Computed values

Calculations on a substitutional molybdenum impurity at the germanium site in rutile germanium dioxide (charge +1, spin 1/2, about D2h symmetry, nucleus: Ge with 6 O at 1.85 to 1.92 Å, 2.94 Å from the atom with the most spin, mean of 2 alike) with r2SCAN on HSE06 geometries (remark: the sign means little, as η is near 1) yield a nuclear quadrupole coupling constant CQ of ⁷³Ge of -16.3 MHz.